Within r2SCAN with semicore states, an O atom (bonded to 2 In and 2 Ga at 2.00 to 2.39 Å) in amorphous In-Ga oxide (In:Ga = 1:2) (defect-free, quenched sample 4) (remark: such values missed their lab check; a learned potential made the glass) is found to have a ¹⁷O NMR quadrupolar coupling parameter C_Q of -2.09 MHz.
Within HSE06-D3(BJ)//r2SCAN+rVV10, a neutral N atom on Si's site in adsorbate-free 2×1-reconstructed Si(001) surface in a 4-dimer simulation cell (1.18 nm² cell) (remark: r2SCAN+rVV10 missed its lab check; includes a rearrangement of the surface) is found to have a ΔE_seg (L9 → L1, surface layer), <0 favourable of -2.25 eV, a segregation energy from the ninth to the third atomic layer (between the dimer rows), negative if favourable of 0.22 eV, an E(layer 3, under a dimer row) − E(layer 9) of -1.34 eV, a ΔE_seg (L9 → L4, trough site between dimer rows), <0 favourable of 0.11 eV, an E_seg(9→4), site below a dimer row, negative = favourable of -1.31 eV and an E_seg, 9th → 6th layer (negative if favorable) of 0.14 eV.
Within r2SCAN ΔSCF on HSE06 geometries, an O atom (bonded to 1 Si at 1.63 Å and 1 Al at 1.69 Å with an angle of 124°; 4.7 Å from the defect's centre; 0.8 Å into the amorphous SiO2 from the interface) at interstitial H (charge -1; 2.2 Å into the amorphous Al2O3 from the interface) in a stack of a-Al2O3/a-SiO2 stack (remark: atoms' shifts narrowly missed their lab check; one small model of the interface; includes a wider rearrangement of the stack) is found to have a ΔE_B(O 1s) relative to the same atom in the defect-free system of -0.56 eV.
Within LAK on r2SCAN geometries, an O atom (neighbours Ga at 1.86 Å (which has 4 O), Ga at 1.87 Å (4 O), Ga at 1.88 Å (4 O); 3.59 Å from the defect) at an O vacancy holding one H (charge +1; as H on metal; the missing O was bonded to 2 Ga and 1 Zn; nearest metals Zn at 1.7 Å, Ga at 1.8 Å, Ga at 3.1 Å, Ga at 3.3 Å and Ga at 3.3 Å) in amorphous Ga-Zn oxide (Ga:Zn = 2:1) (remark: such values missed their lab check; a learned potential made the glass) is found to have a ¹⁷O NMR quadrupolar coupling parameter C_Q of 5.27 MHz and an EFG tensor asymmetry of 0.17.
An O atom (bonded to 3 In; 2.97 Å from the defect) at an O vacancy (charge 0; the missing O was bonded to 2 In and 1 Ga; nearest metals Ga at 1.6 Å, In at 1.8 Å, In at 2.5 Å, In at 3.3 Å and In at 3.5 Å) in amorphous In-Ga-Zn-O (In:Ga:Zn = 4:1:1) was studied in LAK on r2SCAN geometries (remark: such values missed their lab check; a learned potential made the glass), where its ¹⁷O NMR quadrupolar coupling parameter C_Q equals 4.36 MHz.
Within DD-r2SCAN, a Mg–N defect pair (MgAl–NO) in α-Al2O3 (in its lowest form at each charge) (remark: not checked against measurements) is found to have a charge-state -1 relaxation volume, Fermi level pinned to the valence band edge of 6.9 Å3 and a relaxation volume of the defect with charge -1, electron chemical potential at the CBM of -1.1 Å3.
Within ωB97M-V/SMD//B3LYP-D4, the aqueous cleavage of the Si-O bond of SiF3-OAl(OH)3⁻ (a cluster model of a silicate of Al) by acid hydrolysis with H3O⁺ (3 further explicit waters, etchant at 1 mol/L, associative path) (remark: this method missed its lab check; includes the metal's uptake of water; the metal may hold too few waters; forms with a further bridge, which can be much lower, were left out) is found to have an E_el(product complex) − E_el(separated reactants) of -80.4 kJ mol⁻¹.
An F atom (bonded to N of the surface) of reacted F2 (split into F (on N) and F (on Hf)) on aminated monoclinic HfO2(001) slab with 3.8 NH2 and 3.8 OH per nm², both in bridge sites (coverage 0.95 per nm²) was studied in HSE06 ΔSCF on r2SCAN+rVV10 geometries (remark: not checked against measurements; the surface is metastable, as it has a lower form; other products may be lower; less sure, as electrons probably drifted into a level that the hole pulls down), where its chemical shift ΔE_b of the fluorine 1s binding energy relative to fluorine bonded to fluorine in F2 vapour equals -5.12 eV.
Within PBEsol ΔSCF on r2SCAN+rVV10 geometries, a surface Co atom (bonded to 9 Co, and to B and Cl of the adsorbate; 0.1 Å above the adsorbate-free surface's top heavy atom; one of 3 alike) beside the adsorbed product of the step BCl3 → BCl2* + Cl* on clean Co(0001) (coverage 1.19 per nm²) (remark: its lab check passed, but had no case like this; its calibration, in a metal, may not carry over; the product may have lower forms; about the mean of a spin-split line) is found to have a Co 2p3/2 core-level binding energy (CLBE, Fermi-level reference, aligned to one measured peak) of 778.27 eV.
S_i in bcc Mo at the asymmetric Σ75 GB (3 -4 0)/(2 -11 10), 52.2° (site ranked 85 of 93 from the most stable by a learned potential, 0.67 solute atoms per nm²) was studied in r²SCAN (remark: the solute changed the boundary's structure), where its minimum S-Mo internuclear distance equals 2.47 angstrom, its QTAIM (Bader) atomic charge of the S solute equals -1.07 e and its Voronoi cell volume of the S solute equals 15.3 Å3.
Within optB86b-vdW on r2SCAN geometries, a Zr-for-Si substitution (ZrSi) in tetragonal MoSi2 in I4/mmm (remark: not checked against measurements; may not be converged with the cell's size) is found to have a dissolution energy of Zr with elemental bulk Zr and Si as reference states of 1.82 eV.
Within LAK on r2SCAN geometries, a Ga atom (bonded to 4 O; 3.16 Å from the defect) at an O vacancy (charge +2; the missing O was bonded to 1 Ga and 3 Zn; nearest metals Zn at 2.5 Å, Zn at 2.7 Å, Zn at 2.8 Å, Zn at 2.9 Å and Ga at 3.0 Å) in non-crystalline Ga-Zn oxide of metal composition Ga:Zn = 1:2 (remark: such values missed their lab check; a learned potential made the glass; includes a lasting rearrangement of the glass) is found to have a nuclear quadrupole coupling constant C_Q of ⁷¹Ga of -8.7 MHz.